Calculated properties

SiO<sub>2</sub>-covered Si(110), Si atom (bonded to 1 H at 1.62 Å, 1 O at 1.62 Å and 2 Si at 2.32 to 2.33 Å; bonded to the added H; 1.1 Å into the Si from the interface) at interstitial H (charge +1; 0.6 Å into the Si from the interface) in a stack; HSE06 ΔSCF (remark: atoms' shifts narrowly missed their lab check; one small model of the interface; the frozen core made Si's shifts 12% too large in test molecules); defect-induced shift in the Si 2p binding energy of the same atom: 1.23 eV
4H-SiC with SiO<sub>2</sub> films on its polar faces, Si atom (bonded to 4 O at 1.56 to 1.81 Å; 3.0 Å from the defect's centre; 4.8 Å into the amorphous SiO2 from the interface at the C face (000-1) of 4H-SiC) at an O vacancy (charge +2; 2.5 Å into the amorphous SiO2 from the interface at the C face (000-1) of 4H-SiC) in a stack; r²SCAN ΔSCF on HSE06 geometries (remark: atoms' shifts narrowly missed their lab check; one small model of the interface; atoms move off their sites; the frozen core made Si's shifts 12% too large in test molecules; includes this model's interface dipole; not converged with the cell's size); Si 2p binding energy shift with respect to the average in the interior of defect-free 4H-SiC: 4.67 eV
Si, pair made of a selenium substitutional and a gold substitutional, charge -1, atom: Si with 3 Si at 2.32 to 2.33 Å and 1 Au at 2.34 Å, 2.3 Å from the defect; r²SCAN ΔSCF (remark: such values missed their lab check; one k-point can split like atoms by about 0.3 eV; the frozen core may make Si's shifts 10 to 20% too large); ΔE<sub>B</sub>(Si 2p) relative to the perfect crystal: -1.06 eV; initial-state component of the silicon 2p XPS chemical shift, referenced to the defect-free host: -1.03 eV; ΔE<sub>B</sub>(Si 2p) due to final-state effects (vs. the pristine host): -0.03 eV
amorphous InGaZnO<sub>4</sub> with an amorphous SiO<sub>2</sub> overlayer (model #2), Si atom (bonded to 3 O at 1.59 Å and 1 F at 1.64 Å; bonded to the added F; 1.7 Å into the amorphous SiO2 from the interface) at an O vacancy with added F (charge +1; 0.5 Å into the amorphous SiO2 from the interface) in a stack; PBEsol ΔSCF on HSE06 geometries (remark: atoms' shifts narrowly missed their lab check; one small model of the interface; includes a wider rearrangement of the stack; the frozen core made Si's shifts 12% too large in test molecules); defect-induced shift in the Si 2p binding energy of the same atom: 0.95 eV; initial-state contribution to the Si 2p core-level shift relative to the same atom without the defect: 0.77 eV; ΔE<sub>B</sub>^final(Si 2p), screening term only, vs. the same atom without the defect: 0.18 eV
rhombohedral perovskite LaAlO<sub>3</sub>, pair made of an aluminum vacancy defect and a substitutional silicon impurity at the aluminum site, charge -2, atom: Si with 6 O at 1.71 to 1.84 Å, part of the defect; r²SCAN ΔSCF (remark: such values missed their lab check; the frozen core may make Si's shifts 10 to 20% too large); Si 2p BE shift referenced to the silicon-on-aluminum defect with charge +1: -0.54 eV; Si 2p BE shift due to initial-state effects, relative to the Si-on-Al defect at q = +1: -0.55 eV; Si 2p XPS shift due to final-state effects (referenced to silicon substituting for aluminum in the +1 charge state): 0.01 eV
AlN, pair made of a substitutional silicon impurity at the aluminum site and a substitutional calcium impurity at the aluminum site, charge 0, atom: Si with 4 N at 1.71 to 1.79 Å, part of the defect; PBEsol ΔSCF on r²SCAN geometries (remark: such values missed their lab check; the frozen core may make Si's shifts 10 to 20% too large); Si 2p BE shift referenced to the silicon-on-aluminum defect with charge +1: -0.67 eV
Si<sub>3</sub>N<sub>4</sub>/GaN (polar faces), Si atom (bonded to 4 N at 1.66 to 1.76 Å; 3.4 Å from the defect's centre; 3.3 Å into the amorphous Si3N4 from the interface at the N face (000-1) of GaN) at an N vacancy (charge -1; 4.0 Å into the amorphous Si3N4 from the interface at the N face (000-1) of GaN) in a stack; HSE06 ΔSCF (remark: atoms' shifts narrowly missed their lab check; one small model of the interface; a bond of the stack has broken; the frozen core made Si's shifts 12% too large in test molecules); defect-induced shift in the Si 2p binding energy of the same atom: -0.32 eV
HfO<sub>2</sub>/SiO<sub>2</sub> gate stack on Si(001), Si atom (bonded to 3 O at 1.60 to 1.80 Å and 1 Hf at 3.02 Å; 1.2 Å from the defect's centre; 0.3 Å into the amorphous HfO2 from the SiO2/HfO2 interface nearest the channel's upper face) at an O vacancy (charge 0; 0.1 Å into the amorphous SiO2 from the SiO2/HfO2 interface nearest the channel's upper face) in a stack; PBEsol ΔSCF on HSE06 geometries (remark: atoms' shifts narrowly missed their lab check; one small model of the interface; a final state kept from drawing electrons into an empty level; the frozen core made Si's shifts 12% too large in test molecules); defect-induced shift in the Si 2p binding energy of the same atom: -0.90 eV; initial-state contribution to the Si 2p core-level shift relative to the same atom without the defect: -0.33 eV; ΔE<sub>B</sub>^final(Si 2p), screening term only, vs. the same atom without the defect: -0.57 eV
quartz-type GeO<sub>2</sub>, pair made of a substitutional yttrium impurity at the germanium site and a substitutional silicon impurity at the germanium site, charge -1, atom: Si with 4 O at 1.58 to 1.65 Å, part of the defect; r²SCAN ΔSCF (remark: such values missed their lab check; the frozen core may make Si's shifts 10 to 20% too large); Si 2p BE shift referenced to the silicon-on-germanium defect with charge 0: -1.19 eV; Si 2p BE shift due to initial-state effects, relative to the Si-on-Ge defect at q = 0: -1.16 eV; Si 2p XPS shift due to final-state effects (referenced to silicon substituting for germanium in the 0 charge state): -0.03 eV
cubic Y<sub>2</sub>O<sub>3</sub>, pair made of a substitutional silicon impurity at the yttrium site and a substitutional aluminum impurity at the yttrium site, charge -1, on the Y site with 6 O at 2.28 Å and the Y site with 6 O at 2.25 to 2.33 Å, atom: Si with 3 O at 1.73 to 1.81 Å, part of the defect; PBEsol ΔSCF on r²SCAN geometries (remark: such values missed their lab check; the frozen core may make Si's shifts 10 to 20% too large); Si 2p BE shift referenced to the silicon-on-yttrium defect with charge +1: -2.09 eV
SiO<sub>2</sub> on strained Si<sub>0.75</sub>Ge<sub>0.25</sub>(001) lattice-matched in plane to Si, Si atom (bonded to 3 O at 1.62 to 1.65 Å and 1 Si at 2.56 Å; 1.3 Å from the defect's centre; 1.7 Å into the amorphous SiO2 from the interface) at an O vacancy (charge 0; 2.2 Å into the amorphous SiO2 from the interface) in a stack; HSE06 ΔSCF (remark: atoms' shifts narrowly missed their lab check; one small model of the interface; the alloy is an ordered stand-in; the frozen core made Si's shifts 12% too large in test molecules); defect-induced shift in the Si 2p binding energy of the same atom: -0.53 eV
4H-SiC [P6<sub>3</sub>mc], substitutional cobalt impurity at the silicon site, 4H polytype, charge +1, on the Si site with 4 C at 1.89 to 1.90 Å, atom: Si with 4 C at 1.87 to 1.91 Å, 3.1 Å from the defect; r²SCAN ΔSCF (remark: such values missed their lab check; the frozen core may make Si's shifts 10 to 20% too large); ΔE<sub>B</sub>(Si 2p) relative to the same site in the perfect lattice: 0.36 eV; Si 2p core-level binding energy shift relative to the average over Si sites in the perfect crystal: 0.38 eV; initial-state term of ΔE<sub>B</sub>(Si 2p) (defective minus perfect crystal, same site): 0.43 eV; final-state contribution to the Si 2p core-level shift relative to the same site in the perfect crystal: -0.07 eV
m-HfO<sub>2</sub>(001) on a-SiO<sub>2</sub>, Si atom (bonded to 3 O at 1.66 to 1.71 Å and 1 Hf at 3.08 Å; 1.3 Å from the defect's centre; 0.7 Å into the amorphous SiO2 from the interface) at an O vacancy (charge 0; 0.6 Å into the amorphous SiO2 from the interface) in a stack; PBEsol ΔSCF on HSE06 geometries (remark: atoms' shifts narrowly missed their lab check; one small model of the interface; the frozen core made Si's shifts 12% too large in test molecules); defect-induced shift in the Si 2p binding energy of the same atom: -1.19 eV; initial-state contribution to the Si 2p core-level shift relative to the same atom without the defect: -0.62 eV; ΔE<sub>B</sub>^final(Si 2p), screening term only, vs. the same atom without the defect: -0.57 eV
HfO<sub>2</sub>/SiO<sub>2</sub> dielectric stack on the (001) surface of Si<sub>0.5</sub>Ge<sub>0.5</sub> constrained in plane to the Si lattice constant, Si atom (bonded to 1 P at 2.29 Å and 3 Si at 2.35 to 2.40 Å; bonded to the added P; 1.8 Å into the Si0.5Ge0.5 from the Si0.5Ge0.5/SiO2 interface at the channel's upper face) at a Si dangling bond (backed by one Ge, one O and one Si) with P in place of the Si (charge 0; 0.5 Å into the Si0.5Ge0.5 from the Si0.5Ge0.5/SiO2 interface at the channel's upper face) in a stack; r²SCAN ΔSCF on HSE06 geometries (remark: atoms' shifts narrowly missed their lab check; one small model of the interface; the alloy is an ordered stand-in; the frozen core made Si's shifts 12% too large in test molecules); E<sub>B</sub>(Si 2p) − ⟨E<sub>B</sub>⟩(Si 2p inside defect-free Si<sub>0.5</sub>Ge<sub>0.5</sub>): 0.07 eV
amorphous Al<sub>2</sub>O<sub>3</sub>/amorphous SiO<sub>2</sub> heterostructure, Si atom (bonded to 3 O at 1.63 to 1.67 Å and 1 Si at 2.37 Å; 1.4 Å from the defect's centre; 2.5 Å into the amorphous SiO2 from the interface) at an O vacancy (charge 0; 3.1 Å into the amorphous SiO2 from the interface) in a stack; PBEsol ΔSCF on HSE06 geometries (remark: atoms' shifts narrowly missed their lab check; one small model of the interface; the frozen core made Si's shifts 12% too large in test molecules); Si 2p core-electron binding energy shift (ΔCEBE), zeroed at the interior average of the amorphous SiO<sub>2</sub> film without the defect: -0.50 eV; initial-state contribution to the Si 2p core-level shift relative to the mean line position inside defect-free amorphous SiO<sub>2</sub>: 0.04 eV; core-hole relaxation contribution to the Si 2p chemical shift vs. the defect-free a-SiO<sub>2</sub> interior average: -0.54 eV
Si<sub>3</sub>N<sub>4</sub>/Al<sub>0.25</sub>Ga<sub>0.75</sub>N (polar faces), Si atom (bonded to 1 H at 1.42 Å and 3 N at 1.76 to 1.79 Å; 2.7 Å from the defect's centre; 2.2 Å into the amorphous Si3N4 from the interface at the metal face (0001) of Al0.25Ga0.75N) at interstitial H (charge -1; 0.9 Å into the amorphous Si3N4 from the interface at the metal face (0001) of Al0.25Ga0.75N) in a stack; HSE06 ΔSCF (remark: atoms' shifts narrowly missed their lab check; one small model of the interface; a bond of the stack has broken; the frozen core made Si's shifts 12% too large in test molecules); defect-induced shift in the Si 2p binding energy of the same atom: -1.89 eV
Si4O5N2 on Si(001), Si atom (bonded to 1 F at 1.62 Å, 1 O at 1.62 Å and 2 Si at 2.32 to 2.35 Å; bonded to the added F; 1.1 Å into the Si from the interface) at a regular Si-Si bond with added F (charge 0; spin moment 1 μB; 0.9 Å into the Si from the interface) in a stack; r²SCAN ΔSCF on HSE06 geometries (remark: atoms' shifts narrowly missed their lab check; one small model of the interface; the mean of any spin-split line; a bond of the stack has broken; the frozen core made Si's shifts 12% too large in test molecules); defect-induced shift in the Si 2p binding energy of the same atom: 0.90 eV
HfO<sub>2</sub>/SiO<sub>2</sub> dielectric stack on the (001) surface of Si<sub>0.75</sub>Ge<sub>0.25</sub> constrained in plane to the Si lattice constant, Si atom (bonded to 1 F at 1.60 Å, 1 O at 1.65 Å, 1 Si at 2.31 Å and 1 Ge at 2.33 Å; bonded to the added F; 0.7 Å into the Si0.75Ge0.25 from the Si0.75Ge0.25/SiO2 interface at the channel's upper face) at a Si dangling bond (backed by one Ge, one O and one Si) with added F (charge 0; 0.2 Å into the Si0.75Ge0.25 from the Si0.75Ge0.25/SiO2 interface at the channel's upper face) in a stack; r²SCAN ΔSCF on HSE06 geometries (remark: atoms' shifts narrowly missed their lab check; one small model of the interface; the alloy is an ordered stand-in; the frozen core made Si's shifts 12% too large in test molecules); E<sub>B</sub>(Si 2p) − ⟨E<sub>B</sub>⟩(Si 2p inside defect-free Si<sub>0.75</sub>Ge<sub>0.25</sub>): 1.92 eV
Si<sub>3</sub>N<sub>4</sub>-covered Si(001), Si atom (bonded to 1 F at 1.65 Å, 1 N at 1.76 Å and 2 Si at 2.35 to 2.42 Å; bonded to the added F; 1.1 Å into the Si from the interface) at an N vacancy with added 2 F (charge +1; 0.2 Å into the Si from the interface) in a stack; PBEsol ΔSCF on HSE06 geometries (remark: atoms' shifts narrowly missed their lab check; one small model of the interface; the frozen core made Si's shifts 12% too large in test molecules); defect-induced shift in the Si 2p binding energy of the same atom: 0.55 eV; initial-state contribution to the Si 2p core-level shift relative to the same atom without the defect: 0.43 eV; ΔE<sub>B</sub>^final(Si 2p), screening term only, vs. the same atom without the defect: 0.12 eV
pseudomorphic Si<sub>0.5</sub>Ge<sub>0.5</sub>/Si(001), Si atom (bonded to 3 Si at 2.35 to 2.49 Å; 2.1 Å from the defect's centre; 0.6 Å into the Si from the interface) at a Si vacancy (charge 0; 2.0 Å into the Si from the interface) in a stack; r²SCAN ΔSCF on HSE06 geometries (remark: atoms' shifts narrowly missed their lab check; one small model of the interface; the frozen core made Si's shifts 12% too large in test molecules; includes this model's interface dipole); E<sub>B</sub>(Si 2p) − ⟨E<sub>B</sub>⟩(Si 2p inside defect-free Si<sub>0.5</sub>Ge<sub>0.5</sub>): -0.22 eV
HfO<sub>2</sub>-covered Si(001), Si atom (bonded to 1 O at 1.77 Å, 2 Si at 2.42 to 2.43 Å and 1 Hf at 3.08 Å; 1.3 Å from the defect's centre; 0.1 Å into the Si from the interface) at an O vacancy (charge 0; 1.0 Å into the amorphous HfO2 from the interface) in a stack; HSE06 ΔSCF (remark: atoms' shifts narrowly missed their lab check; one small model of the interface; the frozen core made Si's shifts 12% too large in test molecules); defect-induced shift in the Si 2p binding energy of the same atom: -0.99 eV
Mo(110)/a-SiO<sub>2</sub>/Mo(110) (+1.8 O/nm²), Si atom (bonded to 3 O at 1.64 to 1.70 Å and 1 N at 1.74 Å; bonded to the added N; 3.0 Å into the amorphous SiO2 from the electrode's outer plane) at N on O's site (1.5 Å outside the electrode's outer plane) in a stack; PBEsol ΔSCF on r²SCAN geometries (remark: atoms' shifts narrowly missed their lab check; one small model of the interface; the stack has a lower, rebuilt form; the frozen core made Si's shifts 12% too large in test molecules); defect-induced shift in the Si 2p binding energy of the same atom: -0.32 eV; initial-state contribution to the Si 2p core-level shift relative to the same atom without the defect: -0.04 eV; ΔE<sub>B</sub>^final(Si 2p), screening term only, vs. the same atom without the defect: -0.28 eV
ZrO<sub>2</sub>/SiO<sub>2</sub> gate stack on Si(001), Si atom (bonded to 1 H at 1.58 Å and 3 Si at 2.35 to 2.39 Å; bonded to the added H; 1.9 Å into the Si from the Si/SiO2 interface at the channel's upper face) at interstitial H (charge +1; 0.9 Å into the Si from the Si/SiO2 interface at the channel's upper face) in a stack; HSE06 ΔSCF (remark: atoms' shifts narrowly missed their lab check; one small model of the interface; the frozen core made Si's shifts 12% too large in test molecules); binding-energy shift of the Si 2p photoemission line from its mean position in the defect-free Si interior: 1.16 eV
SiO<sub>2</sub>/GaN (polar faces), Si atom (bonded to 3 O at 1.58 to 1.79 Å and 1 N at 1.74 Å; 1.9 Å from the defect's centre; 1.0 Å into the amorphous SiO2 from the interface at the N face (000-1) of GaN) at an O vacancy (charge +2; 2.7 Å into the amorphous SiO2 from the interface at the N face (000-1) of GaN) in a stack; PBEsol ΔSCF on HSE06 geometries (remark: atoms' shifts narrowly missed their lab check; one small model of the interface; the frozen core made Si's shifts 12% too large in test molecules); Si 2p core-electron binding energy shift (ΔCEBE), zeroed at the interior average of the amorphous SiO<sub>2</sub> film without the defect: 1.35 eV; initial-state contribution to the Si 2p core-level shift relative to the mean line position inside defect-free amorphous SiO<sub>2</sub>: 2.04 eV; core-hole relaxation contribution to the Si 2p chemical shift vs. the defect-free a-SiO<sub>2</sub> interior average: -0.69 eV
o-phase Hf<sub>0.5</sub>Zr<sub>0.5</sub>O<sub>2</sub>(100) on an amorphous SiO<sub>2</sub> layer, Si atom (bonded to 3 O at 1.63 Å and 1 Si at 2.39 Å; 1.4 Å from the defect's centre; 3.3 Å into the amorphous SiO2 from the interface) at an O vacancy (charge 0; 3.0 Å into the amorphous SiO2 from the interface) in a stack; r²SCAN ΔSCF on HSE06 geometries (remark: atoms' shifts narrowly missed their lab check; one small model of the interface; the alloy is an ordered stand-in; the frozen core made Si's shifts 12% too large in test molecules); Si 2p core-electron binding energy shift (ΔCEBE), zeroed at the interior average of the amorphous SiO<sub>2</sub> film without the defect: -0.90 eV
SiO<sub>2</sub> on strained Si<sub>0.5</sub>Ge<sub>0.5</sub>(001) lattice-matched in plane to Si, Si atom (bonded to 3 O at 1.61 to 1.64 Å and 1 Si at 2.41 Å; 1.2 Å from the defect's centre; 3.3 Å into the amorphous SiO2 from the interface) at an O vacancy (charge 0; 2.7 Å into the amorphous SiO2 from the interface) in a stack; HSE06 ΔSCF (remark: atoms' shifts narrowly missed their lab check; one small model of the interface; the alloy is an ordered stand-in; the frozen core made Si's shifts 12% too large in test molecules; includes this model's interface dipole); E<sub>B</sub>(Si 2p) − ⟨E<sub>B</sub>⟩(Si 2p inside defect-free Si<sub>0.5</sub>Ge<sub>0.5</sub>): 3.12 eV
zinc-blende AlAs [F-43m], Si on Al's site next to a vacancy of Al, charge -2, atom: Si with 4 As at 2.33 to 2.42 Å, part of the defect; r²SCAN ΔSCF (remark: such values missed their lab check; one k-point can split like atoms by about 0.3 eV; the frozen core may make Si's shifts 10 to 20% too large; less sure, as charge may have moved towards the hole); Si 2p BE shift referenced to the silicon-on-aluminum defect with charge +1: -1.11 eV; Si 2p XPS shift due to final-state effects (referenced to silicon substituting for aluminum in the +1 charge state): 0.00 eV
Si<sub>3</sub>N<sub>4</sub> with an overlayer of SiO<sub>2</sub>, Si atom (bonded to 1 O at 1.62 Å and 3 N at 1.68 to 1.77 Å; bonded to the added O; 2.2 Å into the amorphous Si3N4 from the interface) at interstitial O (charge 0; 2.4 Å into the amorphous Si3N4 from the interface) in a stack; HSE06 ΔSCF (remark: atoms' shifts narrowly missed their lab check; one small model of the interface; atoms move off their sites; the frozen core made Si's shifts 12% too large in test molecules); Si 2p core-electron binding energy shift (ΔCEBE), zeroed at the interior average of the amorphous Si<sub>3</sub>N<sub>4</sub> film without the defect: 0.52 eV
zinc-blende SiGe [F-43m], substitutional palladium impurity at the silicon site, an ordered alloy, charge +2, atom: Si with 4 Ge at 2.39 to 2.42 Å, 3.9 Å from the defect; PBEsol ΔSCF on r²SCAN geometries (remark: such values missed their lab check; one k-point can split like atoms by about 0.3 eV; the frozen core may make Si's shifts 10 to 20% too large; less sure, as charge may have moved towards the hole); ΔE<sub>B</sub>(Si 2p) relative to the perfect crystal: 0.37 eV